First-principles data

At the HISS level, interstitial H near the interface of SiO2 on 4H-SiC(1-100) (1.8 Å into the amorphous SiO2 from interface 1, bonded to 1 O at charge +1, bonded to 1 O at charge -1) (remark: one site in one model; shallow levels aren't counted; the H stays a proton, with its electrons on the stack's own atoms) shows a stable charge with the Fermi level at the VBM of 4H-SiC of 1 e and a stable charge with the Fermi level at the CBM of 4H-SiC of -1 e.